{"compound": "AlSb", "space_group": "F-43m", "system": "recoil event initiated on the aluminum sublattice, individual trajectory, 144-atom cell, T = 0 K, struck atom bound to 4 Sb atoms and given 13.1 eV of kinetic energy, directed about 3° from [111] and 3° from the direction of a bonding partner, Sb atom 2.7 Å forward along the recoil axis at a lateral offset of 0.1 Å", "method": "r2SCAN molecular dynamics", "number of Al lattice sites left unoccupied": 1, "number of Sb lattice sites left unoccupied": 0.00, "residual misplaced atom count (interstitial, shifted or anti-site)": 1, "number of replacement atoms (excluding antisites)": 0.00, "final displacement of the primary knock-on atom [Å]": 5.2}
{"compound": "AlAs", "space_group": "F-43m", "system": "recoiling As atom, bonded to 4 Al, 144-atom cell at 0 K, kicked about 3° off [100], 52° from pointing at a bonded neighbour, on a line that passes 1.9 Å from the Al atom 4.3 Å ahead, one trajectory after a recoil of 14.3 eV", "method": "r2SCAN molecular dynamics", "number of Al lattice sites left unoccupied": 0.00, "number of As lattice sites left unoccupied": 1, "residual misplaced atom count (interstitial, shifted or anti-site)": 2, "number of replacement atoms (excluding antisites)": 0.00, "final displacement of the primary knock-on atom [Å]": 4.9}